Simulation summary

[binary-encounter-Bethe (BEB) theory on Hartree-Fock orbitals with an ωB97M-V threshold] gaseous GaCl3(NH3), name: amminetrichlorogallium (remark: not checked against measurements): total electron-impact ionization cross section at 100 eV = 14.1 Å², total electron-impact ionization cross section at 200 eV = 11.3 Å², total electron-impact ionization cross section at 500 eV = 6.74 Å², total electron-impact ionization cross section at 1000 eV = 4.15 Å²
[binary-encounter-Bethe (BEB) theory on Hartree-Fock orbitals with an ωB97M-V threshold] gaseous CF3CF=CH2, name: 2,3,3,3-tetrafluoropropene (remark: not checked against measurements): total electron-impact ionization cross section at 100 eV = 8.61 Å², total electron-impact ionization cross section at 200 eV = 7.86 Å², total electron-impact ionization cross section at 500 eV = 5.17 Å², total electron-impact ionization cross section at 1000 eV = 3.29 Å²
[binary-encounter-Bethe (BEB) theory on Hartree-Fock orbitals with an ωB97M-V threshold] gaseous c-C4H8, name: cyclobutane (remark: not checked against measurements): total electron-impact ionization cross section at 100 eV = 10.2 Å², total electron-impact ionization cross section at 200 eV = 8.09 Å², total electron-impact ionization cross section at 500 eV = 4.72 Å², total electron-impact ionization cross section at 1000 eV = 2.85 Å²
[binary-encounter-Bethe (BEB) theory on Hartree-Fock orbitals with an ωB97M-V threshold] gaseous HO2, name: hydroperoxyl radical (remark: not checked against measurements): total electron-impact ionization cross section at 100 eV = 3.14 Å², total electron-impact ionization cross section at 200 eV = 2.81 Å², total electron-impact ionization cross section at 500 eV = 1.82 Å², total electron-impact ionization cross section at 1000 eV = 1.14 Å²
[binary-encounter-Bethe (BEB) theory on Hartree-Fock orbitals with an ωB97M-V threshold] gaseous Me2SO2, name: dimethyl sulfone (remark: not checked against measurements): total electron-impact ionization cross section at 100 eV = 10.3 Å², total electron-impact ionization cross section at 200 eV = 8.64 Å², total electron-impact ionization cross section at 500 eV = 5.27 Å², total electron-impact ionization cross section at 1000 eV = 3.24 Å²
[binary-encounter-Bethe (BEB) theory on Hartree-Fock orbitals with an ωB97M-V threshold] gaseous RhF2, name: rhodium difluoride (remark: not checked against measurements; Hartree-Fock's electronic state may differ from DFT's): total electron-impact ionization cross section at 100 eV = 6.22 Å², total electron-impact ionization cross section at 200 eV = 5.69 Å², total electron-impact ionization cross section at 500 eV = 3.77 Å², total electron-impact ionization cross section at 1000 eV = 2.40 Å²
[binary-encounter-Bethe (BEB) theory on Hartree-Fock orbitals with an ωB97M-V threshold] gaseous WF5(NH2), name: amidopentafluorotungsten (remark: not checked against measurements; Hartree-Fock's electronic state may differ from DFT's): total electron-impact ionization cross section at 100 eV = 9.91 Å², total electron-impact ionization cross section at 200 eV = 9.26 Å², total electron-impact ionization cross section at 500 eV = 6.19 Å², total electron-impact ionization cross section at 1000 eV = 3.96 Å²
[binary-encounter-Bethe (BEB) theory on Hartree-Fock orbitals with an ωB97M-V threshold] gaseous SnF2(NH2)2, name: diamidodifluorotin (remark: not checked against measurements): total electron-impact ionization cross section at 100 eV = 9.39 Å², total electron-impact ionization cross section at 200 eV = 8.04 Å², total electron-impact ionization cross section at 500 eV = 5.02 Å², total electron-impact ionization cross section at 1000 eV = 3.12 Å²
[binary-encounter-Bethe (BEB) theory on Hartree-Fock orbitals with an ωB97M-V threshold] gaseous SbHCl2, name: dichlorohydridoantimony (remark: not checked against measurements): total electron-impact ionization cross section at 100 eV = 10.2 Å², total electron-impact ionization cross section at 200 eV = 7.65 Å², total electron-impact ionization cross section at 500 eV = 4.30 Å², total electron-impact ionization cross section at 1000 eV = 2.56 Å²
[binary-encounter-Bethe (BEB) theory on Hartree-Fock orbitals with an ωB97M-V threshold] gaseous AsN, name: arsenic mononitride (remark: not checked against measurements): total electron-impact ionization cross section at 100 eV = 5.02 Å², total electron-impact ionization cross section at 200 eV = 3.86 Å², total electron-impact ionization cross section at 500 eV = 2.21 Å², total electron-impact ionization cross section at 1000 eV = 1.33 Å²
[binary-encounter-Bethe (BEB) theory on Hartree-Fock orbitals with an ωB97M-V threshold] gaseous SbCl5, name: antimony pentachloride (remark: not checked against measurements): total electron-impact ionization cross section at 100 eV = 17.4 Å², total electron-impact ionization cross section at 200 eV = 13.5 Å², total electron-impact ionization cross section at 500 eV = 7.71 Å², total electron-impact ionization cross section at 1000 eV = 4.62 Å²
[binary-encounter-Bethe (BEB) theory on Hartree-Fock orbitals with an ωB97M-V threshold] gaseous RuF3(OH), name: trifluoro(hydroxo)ruthenium (remark: not checked against measurements; its ionization threshold is unsure; Hartree-Fock's electronic state may differ from DFT's; a ground state's spin is unsure): total electron-impact ionization cross section at 100 eV = 7.96 Å², total electron-impact ionization cross section at 200 eV = 7.42 Å², total electron-impact ionization cross section at 500 eV = 4.96 Å², total electron-impact ionization cross section at 1000 eV = 3.17 Å²
[binary-encounter-Bethe (BEB) theory on Hartree-Fock orbitals with an ωB97M-V threshold] gaseous TeO(OH)2, name: dihydroxooxotellurium (remark: not checked against measurements): total electron-impact ionization cross section at 100 eV = 8.49 Å², total electron-impact ionization cross section at 200 eV = 7.15 Å², total electron-impact ionization cross section at 500 eV = 4.40 Å², total electron-impact ionization cross section at 1000 eV = 2.72 Å²
[binary-encounter-Bethe (BEB) theory on Hartree-Fock orbitals with an ωB97M-V threshold] gaseous OsO3, name: osmium trioxide (remark: not checked against measurements; Hartree-Fock's electronic state may differ from DFT's): total electron-impact ionization cross section at 100 eV = 7.46 Å², total electron-impact ionization cross section at 200 eV = 6.57 Å², total electron-impact ionization cross section at 500 eV = 4.20 Å², total electron-impact ionization cross section at 1000 eV = 2.64 Å²
[binary-encounter-Bethe (BEB) theory on Hartree-Fock orbitals with an ωB97M-V threshold] gaseous Ni(O)H, name: hydridooxonickel (remark: not checked against measurements; Hartree-Fock's electronic state may differ from DFT's; a ground state's spin is unsure): total electron-impact ionization cross section at 100 eV = 4.60 Å², total electron-impact ionization cross section at 200 eV = 4.10 Å², total electron-impact ionization cross section at 500 eV = 2.76 Å², total electron-impact ionization cross section at 1000 eV = 1.79 Å²
[binary-encounter-Bethe (BEB) theory on Hartree-Fock orbitals with an ωB97M-V threshold] gaseous OsOF2, name: difluorooxoosmium (remark: not checked against measurements; Hartree-Fock's electronic state may differ from DFT's): total electron-impact ionization cross section at 100 eV = 7.45 Å², total electron-impact ionization cross section at 200 eV = 6.68 Å², total electron-impact ionization cross section at 500 eV = 4.34 Å², total electron-impact ionization cross section at 1000 eV = 2.75 Å²
[binary-encounter-Bethe (BEB) theory on Hartree-Fock orbitals with an ωB97M-V threshold] gaseous InF2Br, name: bromodifluoroindium (remark: not checked against measurements): total electron-impact ionization cross section at 100 eV = 8.74 Å², total electron-impact ionization cross section at 200 eV = 7.55 Å², total electron-impact ionization cross section at 500 eV = 4.82 Å², total electron-impact ionization cross section at 1000 eV = 3.04 Å²
[binary-encounter-Bethe (BEB) theory on Hartree-Fock orbitals with an ωB97M-V threshold] gaseous AlCl3, name: aluminium trichloride (remark: not checked against measurements): total electron-impact ionization cross section at 100 eV = 10.8 Å², total electron-impact ionization cross section at 200 eV = 8.34 Å², total electron-impact ionization cross section at 500 eV = 4.75 Å², total electron-impact ionization cross section at 1000 eV = 2.84 Å²
[binary-encounter-Bethe (BEB) theory on Hartree-Fock orbitals with an ωB97M-V threshold] gaseous SiCl3(OSiH3), name: trichloro(siloxy)silane (remark: not checked against measurements): total electron-impact ionization cross section at 100 eV = 15.5 Å², total electron-impact ionization cross section at 200 eV = 12.2 Å², total electron-impact ionization cross section at 500 eV = 7.06 Å², total electron-impact ionization cross section at 1000 eV = 4.25 Å²
[binary-encounter-Bethe (BEB) theory on Hartree-Fock orbitals with an ωB97M-V threshold] gaseous SiO(OH), name: hydroxooxosilicon (remark: not checked against measurements): total electron-impact ionization cross section at 100 eV = 5.75 Å², total electron-impact ionization cross section at 200 eV = 4.81 Å², total electron-impact ionization cross section at 500 eV = 2.94 Å², total electron-impact ionization cross section at 1000 eV = 1.81 Å²
[binary-encounter-Bethe (BEB) theory on Hartree-Fock orbitals with an ωB97M-V threshold] gaseous TiCl3Br, name: bromotrichlorotitanium (remark: not checked against measurements; Hartree-Fock's electronic state may differ from DFT's): total electron-impact ionization cross section at 100 eV = 14.8 Å², total electron-impact ionization cross section at 200 eV = 11.6 Å², total electron-impact ionization cross section at 500 eV = 6.69 Å², total electron-impact ionization cross section at 1000 eV = 4.03 Å²
[binary-encounter-Bethe (BEB) theory on Hartree-Fock orbitals with an ωB97M-V threshold] gaseous SnH2Cl2, name: dichlorodihydridotin (remark: not checked against measurements): total electron-impact ionization cross section at 100 eV = 9.93 Å², total electron-impact ionization cross section at 200 eV = 7.52 Å², total electron-impact ionization cross section at 500 eV = 4.24 Å², total electron-impact ionization cross section at 1000 eV = 2.52 Å²
[binary-encounter-Bethe (BEB) theory on Hartree-Fock orbitals with an ωB97M-V threshold] gaseous ReO3Br, name: bromotrioxorhenium (remark: not checked against measurements; Hartree-Fock's electronic state may differ from DFT's): total electron-impact ionization cross section at 100 eV = 10.4 Å², total electron-impact ionization cross section at 200 eV = 8.80 Å², total electron-impact ionization cross section at 500 eV = 5.45 Å², total electron-impact ionization cross section at 1000 eV = 3.38 Å²
[binary-encounter-Bethe (BEB) theory on Hartree-Fock orbitals with an ωB97M-V threshold] gaseous MoO2Cl(OiPr), name: chloro(isopropoxo)dioxomolybdenum (remark: not checked against measurements; Hartree-Fock's electronic state may differ from DFT's): total electron-impact ionization cross section at 100 eV = 17.2 Å², total electron-impact ionization cross section at 200 eV = 14.4 Å², total electron-impact ionization cross section at 500 eV = 8.77 Å², total electron-impact ionization cross section at 1000 eV = 5.40 Å²